First-principles data

Crystal & Case & Functional & Remark & Result \\
\hline
bare (110) face of tantalum & reaction RuO4 → Ru* + O* + O* + O* + O* (in which further bonds part too), 1.23 nm² surface unit cell, gas-phase pressure of 10 Pa & transition-state theory on optB88-vdW//r2SCAN+rVV10 & r2SCAN+rVV10 missed its lab check on sticking probabilities; a higher saddle may lie on the way; a lower, reacted state exists; a structure isn't fully relaxed; other bonds change too & log10 of the reverse rate constant in s⁻¹ (250 °C) -11.9; log10 of the reaction probability per collision (250 °C) 0.0 \\
a-Al$_2$O$_3$ (7.2 OH/nm²) & reaction O-H* + GaCl3 → O-GaCl2* + HCl, 1.11 nm² surface unit cell, gas-phase pressure of 10 Pa & transition-state theory on r2SCAN+rVV10 & this method missed its lab check on sticking probabilities; one patch of a glass that a learned potential made; other bonds change too; the saddle covers only part of the step; the slab has a lower form & log10 of the reverse rate constant in s⁻¹ (250 °C) 9.7 \\
H-terminated Ru(0001) with one H atom in every fcc hollow & reaction MoOCl4 → MoOCl3* + Cl*, 1.01 nm² surface unit cell, gas-phase pressure of 10 Pa & transition-state theory on rev-vdW-DF2//r2SCAN+rVV10 & this method missed its lab check on sticking probabilities; another reaction may be faster; the saddle may be that of another motion & log10 of the reverse rate constant in s⁻¹ (250 °C) 11.1 \\
amorphous TiO$_2$ (4.1 OH/nm²) after O-H* + RuCpEt(CO)2 → O-Ru(C$_5$H$_5$)(CO)$_2$* + C$_2$H$_6$ & reaction Ru(C5H5)(CO)2* + H2 → RuH(C5H5)(CO)2* + H* (with that H on an atom that held the fragment), 1.46 nm² surface unit cell, gas-phase pressure of 10 Pa & transition-state theory on r2SCAN+rVV10 & not checked against measurements; a product has no bond to the surface, and might desorb; one patch of a glass that a learned potential made; other bonds change too & log10 of the reverse rate constant in s⁻¹ (250 °C) -3.4 \\
amorphous MoO$_3$ with 4.1 × 10¹⁴ OH/cm² (model of Mo native oxide) & reaction Ru(EtCp)2 → C14H17Ru* + H* (by C-H scission; Ru(EtCp)2 = bis(ethylcyclopentadienyl)ruthenium) at a full inhibitor layer of acetic acid (bound by AcOH + OH* → C2H3O2* + H2O; 4.1 per nm²), 1.46 nm² surface unit cell, gas-phase pressure of 10 Pa & transition-state theory on r2SCAN+rVV10 & not checked against measurements; a structure isn't fully relaxed; one patch of a glass that a learned potential made; other bonds change too; the reference layer relaxed to a lower form; with estimated vibrations & log10 of the reverse rate constant in s⁻¹ (250 °C) 8.7 \\
hydroxylated wz-ZnO(0001) slab with a bridging OH surface density of 5.6 nm⁻² & reaction O-H* + HfCp(NMe2)3 → O-Hf(C5H5)(NMe2)2* + HNMe2 (HfCp(NMe2)3 = (cyclopentadienyl)tris(dimethylamido)hafnium), 1.08 nm² surface unit cell, gas-phase pressure of 10 Pa & transition-state theory on rev-vdW-DF2//r2SCAN+rVV10 & this method missed its lab check on sticking probabilities; a lower path may exist; a lower, reacted state exists; other bonds change too; the polar slab has an unscreened field & log10 of the reverse rate constant in s⁻¹ (250 °C) 8.8; log10 of the reaction probability per collision (250 °C) 0.0 \\
native-oxide model for ruthenium consisting of a disordered RuO$_2$ layer on Ru(0001) with 3.8 OH per square nanometre & reaction O-H* + Zr(NMe2)4 → O-Zr(NMe2)3* + HNMe2 (Zr(NMe2)4 = tetrakis(dimethylamido)zirconium), 1.57 nm² surface unit cell, gas-phase pressure of 10 Pa & transition-state theory on rev-vdW-DF2//r2SCAN+rVV10 & this method missed its lab check on sticking probabilities; its electronic state is in doubt; one patch of a glass that a learned potential made & log10 of the reverse rate constant in s⁻¹ (250 °C) 10.6; log10 of the reaction probability per collision (250 °C) 0.0 \\
a-SiO$_2$ (4.1 OH/nm²) & reaction O-H* + Y(MeCp)3 → O-Y(MeCp)2* + MeCpH (Y(MeCp)3 = tris(methylcyclopentadienyl)yttrium) at a full inhibitor layer of (dimethylamino)trimethylsilane (bound by SiMe3(NMe2) + H* → SiC3H9* + C2H7N; 2.8 per nm²), 1.45 nm² surface unit cell, gas-phase pressure of 10 Pa & transition-state theory on rev-vdW-DF2//r2SCAN+rVV10 & not checked against measurements; a product has no bond to the surface, and might desorb; a spectator ligand has slipped on or left its metal; one patch of a glass that a learned potential made; other bonds change too; the slab has a lower form; with estimated vibrations & log10 of the reverse rate constant in s⁻¹ (250 °C) 6.8 \\
clean c-TaN(100), distorted & reaction MoOF4 → MoF4* + O*, 1.54 nm² surface unit cell, gas-phase pressure of 10 Pa & transition-state theory on rev-vdW-DF2//r2SCAN+rVV10 & this method missed its lab check on sticking probabilities; a lower path may exist; a structure isn't fully relaxed; its electronic state is in doubt; other bonds change too; the ideal slab's distortion is peculiar to this cell & log10 of the reverse rate constant in s⁻¹ (250 °C) -2.3 \\
amorphous Si3N4 with 4.3 NH2 and 4.3 NH per nm², carrying the product of Ru(PhEt)(Et-chd) → Ru(PhEt)* + Et-chd & reaction Ru(PhEt)* + H2 → Ru(PhEt)(H2) (which leaves the surface, with the co-reactant's H-H bond parted), 1.16 nm² cell, gas at 10 Pa & transition-state theory on r2SCAN+rVV10 & not checked against measurements; a higher saddle may lie on the way; a lower path may exist; a spin crossing wasn't calculated; an upper limit; its edge-sharing tetrahedra may be unusually reactive; its electronic state is in doubt; one patch of a glass that a learned potential made; the precursor's own reaction is doubtful; the reference surface relaxed to a lower form; the slab has a lower form; the surface rearranged as it relaxed & log10 of the reverse rate constant in s⁻¹ (250 °C) 6.3; log10 of the reaction probability per collision (250 °C) -5.8 \\
wurtzite CoO(0001) with 5.7 bridging OH per nm² (a model of cobalt's native oxide) & reaction MoCl5 → MoCl4* + Cl* at a full inhibitor layer of butylphosphonic acid (bound by BuPO3H2 → PC4H10O3* + H*; 2.8 per nm²), less one molecule per cell,, 1.40 nm² cell, gas at 10 Pa & transition-state theory on rev-vdW-DF2//r2SCAN+rVV10 & not checked against measurements; a surface atom is drawn up, over an unknown barrier; from a constrained structure, not a true saddle; in the adsorbed product the ligand only bridges to the surface; its electronic state is in doubt; this method nearly closes the oxide's gap; with estimated vibrations & log10 of the reverse rate constant in s⁻¹ (400 °C) 8.5 \\
bare Cu(100) & reaction HfCp(NMe2)3 → Hf(NMe2)3* + C5H5* (HfCp(NMe2)3 = (cyclopentadienyl)tris(dimethylamido)hafnium), 1.01 nm² cell, gas at 10 Pa & transition-state theory on r2SCAN+rVV10 & this method missed its lab check on sticking probabilities; a higher saddle may lie on the way; with estimated vibrations & log10 of the reverse rate constant in s⁻¹ (250 °C) -0.8 \\
GaN(0001) with every outermost Ga atom capped, 75% by OH and 25% by H$_2$O & reaction O-H* + HfCl4 → O-HfCl3* + HCl, 1.05 nm² surface unit cell, gas-phase pressure of 10 Pa & transition-state theory on optB88-vdW//r2SCAN+rVV10 & r2SCAN+rVV10 missed its lab check on sticking probabilities; a lower path may exist; other bonds change too; the polar slab has an unscreened field; the slab has a lower form & log10 of the reverse rate constant in s⁻¹ (250 °C) 6.8; log10 of the reaction probability per collision (250 °C) 0.0 \\
bare Mo(110) & reaction MoCl5 → MoCl4* + Cl* at a full inhibitor layer of phenylphosphonic acid (bound by PhPO3H2 → PC6H6O3* + ½ H2; 2.0 per nm²), 1.54 nm² cell, gas at 10 Pa & transition-state theory on r2SCAN+rVV10 & not checked against measurements; each molecule is taken to wait as the bound ion; from a constrained structure, not a true saddle; other bonds change too; the inhibitors move aside, over an unknown barrier; with estimated vibrations & log10 of the reverse rate constant in s⁻¹ (400 °C) -2.5 \\
hydroxylated hexagonal La2O3(0001), with 10.0 OH per nm² & reaction [C4H9S]* + MoO2Cl2 → Cl* + [C4H9S]MoO2Cl at a full inhibitor layer of butanethiol (bound by BuSH + OH* → C4H9S* + H2O; 5.8 per nm²), 1.20 nm² cell, gas at 10 Pa & transition-state theory on r2SCAN+rVV10 & not checked against measurements; from a constrained structure, not a true saddle; in the adsorbed product the ligand only bridges to the surface; other bonds change too; the constraint may raise the top; the slab has a lower form; the surface has many forms, and lower ones may exist; with estimated vibrations & log10 of the reverse rate constant in s⁻¹ (400 °C) 10.1 \\
(0001)-oriented 4H-SiC whose topmost Si atoms each carry one chemisorbed H & reaction Mo(PhEt)2 → Mo(PhEt)* + PhEt (Mo(PhEt)2 = bis(ethylbenzene)molybdenum), 0.98 nm² surface unit cell, gas-phase pressure of 10 Pa & transition-state theory on rev-vdW-DF2//r2SCAN+rVV10 & this method missed its lab check on sticking probabilities; a lower path may exist; on the hexagonally stacked one of this polytype's two terraces & log10 of the reverse rate constant in s⁻¹ (250 °C) 9.5 \\